Within HSE, fluorine incorporated in place of oxygen in an amorphous oxide of In, Ga and Zn in the atomic ratio 1:1:2 (O position, pre-defect bond distances (Å): 2.04 (In), 2.07 (Zn), 2.10 (Zn), 2.17 (In)) (remark: a learned potential made the glass; not checked against measurements; one site in one model) is found to have an incorporation energy of ½F2 into the O vacancy (initial charge 0, final charge +1, Fermi energy at the CBM, negative if exothermic) of -3.92 eV.
N on O's site in amorphous In-Ga oxide (In:Ga = 1:5) (at an O site originally bonded to Ga at 1.84 Å, Ga at 1.90 Å, Ga at 1.98 Å) was studied in r²SCAN (remark: a learned potential made the glass; not checked against measurements, and a related check on crystals missed; one site in one model; includes a lasting rearrangement of the glass), where its incorporation energy of ½N2 into the O vacancy (initial charge +2, final charge -1, Fermi energy at the CBM, negative if exothermic) equals 0.55 eV.